[r2SCAN+rVV10] TiOBr2 (Imm2): magnetic moment = 0.00 μB per atom
[PBE] Sn3Sr2Li (Pmmn): magnetic moment = 0.00 μB per atom
[HSE06] RaLiF3 (Pm-3m): magnetic moment = 0.00 μB per atom
[r2SCAN] LaBr3Cl2O4 (C2/m): magnetic moment = 0.00 μB per atom
[PBEsol] Ca2Sn5Sb (P4/mmm): magnetic moment = 0.00 μB per atom
[r2SCAN] MgCaF4 (Cmc21): magnetic moment = 0.00 μB per atom
[r2SCAN+rVV10] Cd3MgF6 (R32): magnetic moment = 0.00 μB per atom
[r2SCAN] Ag2Mg2CaGe3 (P-4m2): magnetic moment = 0.00 μB per atom